K₂BeSiO₄ (I4̄)
functional: r2SCAN
E_form: -2.66 eV atom⁻¹

CsBeVS₄ (I4̄)
functional: r2SCAN+rVV10
E_form: -1.20 eV atom⁻¹

Ba2AsF (Pmmn)
functional: r2SCAN
E_form: -2.37 eV atom⁻¹

Mg₄SiTe₆ (Cc)
functional: r2SCANh
E_form: -0.81 eV atom⁻¹

N2H8S2O5 (P1)
functional: r2SCAN+D4
E_form: -0.75 eV atom⁻¹
experimental value: N2H8S2O5 (phase not stated): formation enthalpy = -299.5 kcal/mol (298 K)

dicobalt phosphide (Pnma)
functional: r2SCAN
E_form: -0.41 eV atom⁻¹
experimental value: formation enthalpy = -46.9 kcal/mol (298 K)

Mg2MoO5 (C2/c)
functional: PBE
E_form: -2.35 eV atom⁻¹

Cs₂AgNbSe₄ (I4̄)
functional: r2SCAN+rVV10
E_form: -1.02 eV atom⁻¹

CuFeVO₅ (C2/c)
functional: r2SCAN+rVV10
E_form: -1.80 eV atom⁻¹

lanthanum aluminum germanide (Cmcm)
functional: r2SCAN
E_form: -0.69 eV atom⁻¹

K₆AuO₂I (Fm3̄m)
functional: r2SCAN+rVV10
E_form: -1.12 eV atom⁻¹

PbHfF6 (Cmme)
functional: r2SCAN
E_form: -3.54 eV atom⁻¹

BaEuMg2Ag2 (Pmn21)
functional: PBE
E_form: -0.25 eV atom⁻¹

Hf₄ZrTe₂S₈ (P3m1)
functional: r2SCAN
E_form: -1.63 eV atom⁻¹

ScCrVO₇ (R3)
functional: PBE+U
E_form: -2.54 eV atom⁻¹

Na₄MnH₆ (Im3̄m)
functional: r2SCAN
E_form: -0.17 eV atom⁻¹

GdAlSi (P6̄m2)
functional: r2SCAN
E_form: -0.65 eV atom⁻¹

bismuth selenide iodide (Pnma)
functional: HSEsol
E_form: -0.46 eV atom⁻¹
experimental value: formation enthalpy = -27.2 kcal/mol (vapour pressure measurement)

BaAgGe₃ (I4mm)
functional: r2SCAN
E_form: -0.34 eV atom⁻¹

CsNaCdTe₂ (Cmme)
functional: HSEsol
E_form: -0.96 eV atom⁻¹

K₂TaBr₆ (I4/mmm)
functional: r2SCAN
E_form: -1.48 eV atom⁻¹

Mn₂ReO₆ (P3̄1m)
functional: r2SCAN
E_form: -1.88 eV atom⁻¹

PdNb₂S₅ (C2/m)
functional: r2SCAN+rVV10
E_form: -1.05 eV atom⁻¹

Fe₅Al (C2/m)
functional: r2SCAN
E_form: -0.14 eV atom⁻¹

anti-Ruddlesden-Popper Na₄OI₂
functional: r2SCAN+rVV10
E_form: -1.46 eV atom⁻¹

AlF₃·3H₂O (Pc)
functional: r2SCAN+rVV10
E_form: -1.96 eV atom⁻¹
experimental value: AlF3(H2O)3 (phase not stated): formation enthalpy = -2297 kJ/mol (298 K)

C14 HfFe₂
functional: PBE
E_form: -0.33 eV atom⁻¹

Y₅Au₄N (Pmmn), no spin
functional: r2SCAN
E_form: -1.09 eV atom⁻¹

Na3SbS4 (R3c)
functional: PBE
E_form: -0.77 eV atom⁻¹

RbBiSnSe₃ (R3m)
functional: r2SCAN+rVV10
E_form: -0.74 eV atom⁻¹

thallium calcium bromide (Cmcm)
functional: r2SCAN+rVV10
E_form: -1.78 eV atom⁻¹

boron fluoride oxide (P4₁)
functional: r2SCAN0
E_form: -2.78 eV atom⁻¹
experimental value: B3O3F3 (phase not stated): formation enthalpy = -2454 kJ/mol (298.15 K, solution calorimetry)